Calculations on Ba2Cu3VS6 in C2/c with r2SCAN+rVV10 yield a modulus of rigidity of 20 GPa and a Young's modulus of elasticity of 53 GPa.